At the PBEsol on r2SCAN+rVV10 geometries level, a Pca2_1 HfO2 (011) slab in vacuum (8 cation layers) (polar axis c, with 3 NH3 taken up on each face per 37 Å² cell) (remark: not checked against measurements; some molecules are loosely bound and turn easily; sensitive to the arrangement of H) shows a ΔE_vac (P+ surface minus P− surface) of -0.99 eV. According to LDA on r2SCAN+rVV10 geometries, a Pca2_1 ZrO2 (111) slab in vacuum (5 cation layers) (polar axis c, 1×2 cell, with 3 × (OH⁻ added on the positive face and H⁺ added on the negative face) per 92 Å² cell) (remark: not checked against measurements; sensitive to the arrangement of H) has a ΔE_vac (P+ surface minus P− surface) of 0.61 eV. According to PBEsol on r2SCAN+rVV10 geometries, a free-standing (0001) film of 3 cation layers cut from wurtzite (P63mc) ZnO (2×2 cell, with 2 × (OH⁻ added on the positive face and H⁺ added on the negative face) per 36 Å² cell) (remark: not checked against measurements; sensitive to the arrangement of H) has a ΔE_vac (P+ surface minus P− surface) of -0.72 eV. At the r2SCAN+rVV10 level, a Pca2_1 Hf0.5Zr0.5O2 (001) slab in vacuum (6 cation layers) (polar axis c, Hf and Zr in alternate planes, with 1 × (OH⁻ added on the positive face and H⁺ added on the negative face) per 26 Å² cell) (remark: not checked against measurements; sensitive to the arrangement of H) shows a ΔE_vac (P+ surface minus P− surface) of 0.12 eV. At the r2SCAN on r2SCAN+rVV10 geometries level, a free-standing (0001) film of 6 cation layers cut from wurtzite (P63mc) GaN (2×2 cell, with 3 × (NH2⁻ added on the positive face and H⁺ added on the negative face) per 35 Å² cell) (remark: not checked against measurements; sensitive to the arrangement of H) shows a ΔE_vac (P+ surface minus P− surface) of 1.44 eV. At the LDA on r2SCAN+rVV10 geometries level, a free-standing wurtzite (P6_3mc) AlN(0001) slab with 6 cation layers (2×2 cell, with 2 × (Cl⁻ added on the positive face and H⁺ added on the negative face) per 33 Å² cell) (remark: not checked against measurements; sensitive to the arrangement of H) shows a ΔE_vac (P+ surface minus P− surface) of -0.88 eV.